- ZrNi2Si2 (space group I4/mmm), Ti substituting for Zr, 1 in 5: HSE06 hybrid DFT substitution energy 1.21 eV
- AlRu4Ta2Ti(110) surface (space group P4/mmm, no. 123), 4.4 Å film: HSE06 hybrid DFT calculated band gap 0.00 eV
- FeIr2Rh (space group I4/mmm, no. 139): r2SCAN meta-GGA density of states N(E) averaged over approximately EF ± 0.2 eV 0.741 states/eV per atom, mean magnitude of the group velocity on the Fermi surface 4.392 10⁵ m/s, DOS spin polarization near EF -11.60 %, largest local magnetic moment (spin contribution) 3.219 μB
- GeSeTe (space group Pmm2): r2SCAN+rVV10 density of states N(E) averaged over approximately EF ± 0.2 eV 0.276 states/eV per atom, mean magnitude of the group velocity on the Fermi surface 5.042 10⁵ m/s
- Ca2AuGa (space group Amm2), (010) surface, 4.1 Å film: SevenNet-l3i5 (machine-learned potential) surface energy 0.53 J/m^2
- TaS2 (tantalum(IV) sulfide) (space group R-3m, no. 166): r2SCAN+D3(BJ) unit cell dimension a 3.362 Å, cell parameter along the c axis 18.15 Å
- Ge3MgSr(001) surface (space group Cmcm, no. 63), 8.1 Å film: optB88-vdW (remark: doubtful: it includes the strain energy of another functional's geometry) surface energy 0.78 J/m^2
- Fe3In4 (space group C2/m, no. 12): GGA-PBEsol average volume per atom 17.0 Å3/atom